{"formula": "Ru2TiSi", "sg": "Fm-3m", "xc": "GGA-PBE", "volume [Å³ per atom]": 13.5}
{"formula": "Pd2Si", "sg": "P-62m, #189", "xc": "MACE-MPA-0 (a learned potential that was trained on PBE), at its own relaxed structure and not DFT's", "energy of formation [eV per atom]": -0.69, "observed": "formation enthalpy = -240.2 kJ/mol, or -0.8297 eV/atom"}
{"formula": "rock-salt AgBr", "sg": "Fm-3m", "xc": "HSE", "energy of formation [eV per atom]": -0.49, "observed": "formation enthalpy = -100.37 kJ/mol (298 K)"}
{"formula": "CeRhIn5", "sg": "P4/mmm", "xc": "rVV10", "net moment [μB per atom]": 0.14}